First-principles data

When CaCN2 [R-3m] is calculated with r2SCAN, the constant-volume specific heat (Cv, 298 K) is 0.843 J/g·K. When FeSnF6 [P-1] is calculated with r²SCAN+U, the constant-volume specific heat (Cv, 298 K) is 0.581 J/g·K. When orthorhombic gallium monoxide [Immm] is calculated with r2SCAN, the constant-volume specific heat (Cv, 298 K) is 0.463 J/g·K. When trigonal Ba1 O1 Se1 Zn1 [P3m1] is calculated with r2SCAN, the constant-volume specific heat (Cv, 298 K) is 0.307 J/g·K.